Simulation summary

According to r2SCAN+rVV10 with PBEsol's Born charges and ε∞, TiO2 anatase ((001) film at +3% biaxial strain, space group P41212, the ideal anatase cell's axes a ≤ b, single domain at 0 K and fixed strain) (remark: this method missed its lab check) has an average static dielectric constant of 74.3, an out-of-plane ε(0) of 39.2, a static ε_r (E ∥ a) of 91.9, a b-axis static dielectric constant of 91.9 and a static ε_r along c of 39.2.
At the r2SCAN-D4/SMD//B3LYP-D4 level, the aqueous cleavage of the Zr-O bond of ZrF3-OZr(OH)3 (a cluster model of ZrO2) by HCl (3 further explicit waters, etchant at 1 mol/L, its parts already together, a path on which the metal first binds the new group) (remark: this method missed its lab check; the metal has fewer neighbors than in many solids, so may react far more easily than its film; the metal may hold too few waters; ωB97M-V's barriers on metals are below measured ones; forms with a further bridge, which can be much lower, were left out) shows an effective activation Gibbs energy at 25 °C (maximum rise above the lowest preceding minimum, reactants and off-path minima included) of 57.5 kJ mol⁻¹ and a base-10 logarithm of the per-bond Eyring rate in s⁻¹ at 25 °C and a pre-associated etchant concentration of 1 mol L⁻¹ of 2.7.
At the PBEsol + Boltzmann transport with a constant mean free path level, CsCl-type CaHg in Pm-3m (r2SCAN structure) (remark: the same calculation in r2SCAN missed its lab check; the mean Hall coefficient's sign depends on the scattering that is assumed) shows a n_H(295 K) from the magnitude of the mean Hall coefficient of 14.0 ×10²² cm⁻³ and a 295 K Hall mobility per nm of MFP of 0.416 cm2/V·s.
According to r²SCAN, an In atom (bonded to 6 O; 2.87 Å from the defect) at interstitial H (charge -1; as a hydroxyl; nearest metals In at 2.6 Å, In at 2.7 Å, In at 2.8 Å, In at 2.9 Å and In at 2.9 Å) in amorphous-phase In2O3 (remark: not checked against measurements; a learned potential made the glass; it may ionize in a larger cell; metals trap two of the electrons, and in HSE06 such forms are almost never as stable as charge +1; includes a lasting rearrangement of the glass; without the cell's charged background, about 0.2 eV higher per unit of positive charge; with the core hole its sign may differ) has an initial-state In 1s binding energy relative to the average for indium in the defect-free film of 0.34 eV and an In 1s binding energy shift without final-state effects, relative to the same atom in the absence of the defect of 0.02 eV.
According to r2SCAN+rVV10//rev-vdW-DF2, the H-elimination step cyclo[CH(SiH3)CHCHCHCH]* → cyclo[CH(SiH2)CHCHCHCH]* + H* on a NiSi(111) slab with Ni/Si termination (remark: the same calculation in rev-vdW-DF2 missed its lab check; no saddle, as the path falls straight to the products) has an E_max(proposed path) − E(adsorbed reactant) of 0.30 eV and a top of the proposed energy profile, with the gas-phase reactant as the zero of energy of -1.80 eV.
According to LC-ωPBE-D3(BJ)/SMD//B3LYP-D4, the aqueous cleavage of the Ti-N bond of Ti(NH2)3-NHTi(NH2)3 (a cluster model of a nitrogen-rich nitride of Ti) by OH⁻ (1 M etchant, +3 explicit H2O, hydrolytic cleavage) (remark: this method missed its lab check; the change with temperature is unreliable; the metal has fewer neighbors than in many solids, so may react far more easily than its film; the metal may hold too few waters; ωB97M-V's barriers on metals are below measured ones; forms with a further bridge, which can be much lower, were left out) has a log10 of the pseudo-first-order Eyring rate constant per bond in s⁻¹ at 80 °C and 1 mol/L etchant of 8.5.
According to rev-vdW-DF2, Rh_Mo defect in a free-standing 2H-MoSe2 monolayer (remark: such values missed their lab check) has a (0/−) charge transition level above the VBM of 1.28 eV, a (0/−) charge transition level below the CBM of 0.21 eV, an absolute (0/-1) transition level (vacuum level = 0) of -4.25 eV, a (−/2−) charge transition level above the VBM of 2.09 eV, a (−/2−) charge transition level below the CBM of -0.60 eV and an absolute (-1/-2) transition level (vacuum level = 0) of -3.44 eV.
According to r2SCAN+rVV10, Sb-substituted m-phase ZrO2 (P21/c) with a Sb cation fraction of 18.8% and a compensating O-vacancy fraction of 4.69% (fully relaxed, single Zr26Sb6O61 SQS) has a Q_Bader(Sb), mean of 1.99 e, a Q_Bader(Zr), mean of 2.68 e and a Q_Bader(O), mean of -1.34 e.
According to HSE06, baddeleyite-type (P21/c) HfO2 with Sc substituting 6.25% of the cations, dopant-compensating vacancies on 1.56% of the O sites and additional uncompensated vacancies on 3.12% of the O sites (fully relaxed, single Hf30Sc2O61 SQS) (remark: not checked against measurements) has a calculated electronic band gap (counting any defect levels) of 1.64 eV.
At the HSE06 level, H-adatom-decorated Re_Mo in isolated 1L 2H-MoTe2 (remark: the same atoms are lower as another defect; not checked against measurements) shows a binding energy of the complex for neutral defects (energy released on pairing) of 0.31 eV.
At the HSE06 + Boltzmann transport with a constant mean free path level, ZrAs2 in Pnma, no. 62 (geometry optimized at the r²SCAN level, axis convention b < a < c) (remark: the same calculation in r2SCAN missed its lab check; the mean Hall coefficient's sign depends on the scattering that is assumed; so anisotropic that a polycrystal's value can lie far from the mean) shows a 295 K ordinary Hall coeff. (low field, B along a, − for electrons, + for holes) of 62.2 ×10⁻¹⁰ m³/C, a normal Hall coefficient at 295 K (low field along b, negative for n-type conduction) of -67.6 ×10⁻¹⁰ m³/C, an ordinary weak-field Hall coefficient at 295 K with the field along the c axis (negative for electron-like carriers) of 3.13 ×10⁻¹⁰ m³/C and an ordinary R_H at 295 K (low-field limit, directional average, negative if electron-like) of -0.747 ×10⁻¹⁰ m³/C.
At the r2SCAN+rVV10//rev-vdW-DF2 level, an adlayer of atomic Cl on Co(0001) (0.85 nm² cell) (remark: not checked against measurements) shows an E_f per adsorbate at 1.2 nm⁻² (average, referenced to Cl2(g)) of -2.71 eV, an E_f per adsorbate at 2.4 nm⁻² (average, referenced to Cl2(g)) of -2.71 eV, an E_f per adsorbate at 4.7 nm⁻² (average, referenced to Cl2(g)) of -2.66 eV, an E_f per adsorbate at 5.9 nm⁻² (average, referenced to Cl2(g)) of -2.62 eV, an E_f per adsorbate at 7.1 nm⁻² (average, referenced to Cl2(g)) of -2.56 eV and an E_f per adsorbate at 8.2 nm⁻² (average, referenced to Cl2(g)) of -2.50 eV.
According to r2SCAN molecular dynamics, one impact of a neutral 25 eV Ar atom on free sheet of graphene (normal incidence, impact parameters 1.10 and 1.11 Å to two top-layer C atoms, slab at 0 K, depth measured from the topmost host atom, positive inward) (remark: one trajectory, not a mean) has a substrate kinetic energy E_k at 1.2 fs of 0.00 eV, a substrate kinetic energy E_k at 7.1 fs of 0.00 eV, a substrate kinetic energy E_k at 13.2 fs of 0.11 eV, a substrate kinetic energy E_k at 20.2 fs of 2.27 eV, a substrate kinetic energy E_k at 22 fs of 3.59 eV and a substrate kinetic energy E_k at 48.9 fs of 11.30 eV.
At the r²SCAN level, interstitial H (H_i) diffusion in beta-Ga2O3 in C2/m, no. 12 (path: the lowest for long-range travel along one line, charge +1) (remark: not checked against measurements) shows a lowest principal component of the activation elastic dipole tensor, transition state minus the orientation average of the ground state (positive if the crystal expands) of -8.0 eV, a ΔP_2 (ΔP_1 ≤ ΔP_2 ≤ ΔP_3), principal values of the saddle-point elastic dipole minus the orientation-averaged ground-state dipole, positive = expansive of -1.9 eV and a highest principal value of the activation elastic dipole tensor (saddle point minus orientation-averaged ground state, positive for expansion) of 1.0 eV.
At the RPBE//rev-vdW-DF2 level, CH3CCC(CH3)O* on Al/Rh-terminated RhAl(110) (remark: the same calculation in rev-vdW-DF2 missed its lab check) shows an E_ads (negative if bound) of -1.44 eV and a formation energy w.r.t. CH4(g) + H2O(g) + H2(g) of 6.44 eV.
According to r2SCAN + Landauer transport, the Ni-doped Σ9 (221)[1-10] symmetric tilt grain boundary in fcc Cu (dopant on Cu site, 5.21 dopant atoms/nm²) (remark: this method missed its lab check on pure metals' clean boundaries; the solute hardly binds there; the solute's site lies off the boundary plane; may not be converged) has a Δγ_GB (specific resistance change from the clean GB) of 0.065 fΩ m², a resistance-area product of 0.315 fΩ m², an average electron reflection coefficient of 26.4 % and a Landauer–Büttiker conductance per unit area of 0.8390 ×10¹⁵ S/m².
At the r2SCAN+rVV10//rev-vdW-DF2 level, Al(CH2CHCH2)I2* → Al(CH2CHCH2)I* + I* on Al/Ni-terminated NiAl(110) (remark: this method puts whole depositions too far uphill; a bond is so stretched that an adsorbate may be little more than its pieces) shows a reaction energy with each species adsorbed separately of -0.11 eV.
At the r2SCAN on r2SCAN+rVV10 geometries level, a surface C atom (bonded to 3 H, and to C of the adsorbate; 1.1 Å below the adsorbate-free surface's top heavy atom) beside reacted EtCOOH (turned into C4H9O2 (with CH3 from the slab, on Si)) on α-cristobalite SiO2 (101) with a trimethylsiloxy grafting density of 2.4 nm⁻² and a surface OH density of 2.4 nm⁻² (θ = 0.61 nm⁻²) (remark: one of several forms of this termination; other products may be lower) shows an atoms-in-molecules (AIM) charge on C in the ground state of -0.05 e and a Bader charge of C with the core hole (hole charge included) of -1.11 e.
At the GGA-PBEsol level, GaCaGe in P6_3/mmc, no. 194 (at the r2SCAN equilibrium geometry) shows a mean Fermi velocity v_F of 4.48 ×10⁵ m/s.
According to r²SCAN, oxygen vacancy with incorporated sulfur near the interface between amorphous SiO2 and the amorphous InGaZnO4 beneath it (0.8 Å from interface 1 on the amorphous InGaZnO4 side) (remark: one site in one model; a metastable level in HSE06; the glass itself may hold the carrier; includes a wider rearrangement of the stack; an unsure charge correction; the same calculation in HSE06 missed its lab check) has a thermodynamic transition level ε(+4/+3) relative to the valence band maximum of amorphous InGaZnO4 of 0.87 eV.
According to rev-vdW-DF2, COOH_ad → CO2_ad + H_ad on Al-terminated γ-TiAl (110) (remark: not checked against measurements) has a reaction energy with each species adsorbed separately of -1.04 eV.
According to ωB97M-V//ωB97X-D3(BJ), the gas-phase dissociative electron attachment e⁻ + TiMeCl3 → TiCl3 + CH3⁻ (remark: not checked against measurements) has a thermochemical reaction threshold ΔE(0 K) of 2.06 eV.
At the r²SCAN level, an O atom (bonded to 1 In and 2 Ga; 3.98 Å from the defect) at an O vacancy (charge +2; the missing O was bonded to 2 In and 2 Ga; nearest metals Ga at 2.0 Å, Ga at 2.3 Å, In at 2.5 Å, In at 2.5 Å and Ga at 3.0 Å) in amorphous phase of InGaZnO4 (3 K/ps quench) (remark: not checked against measurements; a learned potential made the glass; without the cell's charged background, about 0.2 eV higher per unit of positive charge; with the core hole its sign may differ) shows an initial-state O 1s binding energy relative to the average for oxygen in the defect-free film of -0.08 eV and an O 1s binding energy shift without final-state effects, relative to the same atom in the absence of the defect of 0.13 eV.
According to HSE06, Ta on Si's site in β-Si3N4 in P63/m (net spin 0 μB at charge +1 and 1 μB at charge 0) (remark: such values missed their lab check) has a PL band width W(0 K) for electron capture by the +1 state of 0.49 eV and a full width at half maximum of the emission band at 0 K for hole capture at charge 0 of 0.51 eV.